First-principles data

lithium tantalate (R-3c) (-2% [0001] uniaxial strain) was studied in DFT (PBEsol), where its lattice constant a equals 5.214 Å, its lattice constant c equals 13.39 Å, its density equals 7.455 g/cm³, its mean distance to the nearest neighbour equals 1.977 Å, its shortest distance from Ta to its first shell of neighbours equals 1.977 Å and its longest distance from Ta to its first shell of neighbours equals 1.977 Å. In the lab, unstrained LiTaO3 (trigonal, R-3c) shows a = 5.22, c = 13.763 Å. In the lab, unstrained LiTaO3 (trigonal, R3c) shows a density of 7.45 g/cm³ (single crystal, 298 K).